Calculated properties

| crystal | case | method | remark | result |
|---|---|---|---|---|
| (101) surface of α-cristobalite SiO$_2$ with 4.9 Q³ silanols/nm² | band of the Hf-O stretch of OH bonded to Hf (one mode per cell) at the reacting site after the step O-Hf(C5H5)(NMe2)(OH)* + H2O → O-Hf(C5H5)(OH)2* + HNMe2 (earlier: HfCp(NMe2)3 binds at O-H and loses NMe2 as HNMe2, then H2O replaces the grafted group's NMe2 with OH, releasing HNMe2), supercell cross-section 1.6 nm² | rev-vdW-DF2 | the product may have lower forms | mean internuclear distance r of the bonds taking part in the stretch 1.993 angstrom |
| β-phase Si$_3$N$_4$ (0001) surface with areal densities of 6.0 NH$_2$/nm² and 6.0 NH/nm² | band of the antisymmetric N-H stretch of weakly hydrogen-bonded NH2 bonded to Hf and Si (the higher in wavenumber of 2 such; one mode per cell) at the reacting site after the step N-HfCl2(NH2)* + NH3 → N-HfCl(NH2)2* + HCl (earlier: HfCl4 binds at N-H and loses Cl as HCl, then NH3 replaces the grafted group's Cl with NH2, releasing HCl), supercell cross-section 1.5 nm² | r2SCAN+rVV10 | the product may have lower forms | mean internuclear distance r of the bonds taking part in the stretch 1.011 angstrom; longitudinal Cartesian force constant between the bonded atoms 41.9 eV/Å²; hydrogen-bonded H···N separation 2.42 angstrom |
| bare (0001)-oriented Ru | band of the antisymmetric Ru-C stretch of CH2 bonded to three Ru (mixed with the twist of CH2 bonded to three Ru; the higher in wavenumber of 2 such; one mode per cell) at the reacting site after the step Me* → CH2* + H* (earlier: Me is adsorbed alone), supercell cross-section 1.0 nm² | r2SCAN+rVV10 | the product may have lower forms | mean internuclear distance r of the bonds taking part in the stretch 2.069 angstrom; longitudinal Cartesian force constant between the bonded atoms 6.9 eV/Å²; relative contribution of the named vibration to the band 61 % |
| Si(100)-(2×1), with one H on each dimer atom | band of the symmetric N-C stretch of CH2 bonded to C and N (mixed with the C-C stretch of CH3 bonded to C; rock of CH3 bonded to C; the higher in wavenumber of 2 such; one mode per cell) at the reacting site after the step Si-H* + Hf(NEt2)4 → Si-Hf(NEt2)3* + HNEt2, 1.2 nm² cell | GGA-PBEsol | the product may have lower forms | mean internuclear distance r of the bonds taking part in the stretch 1.457 angstrom |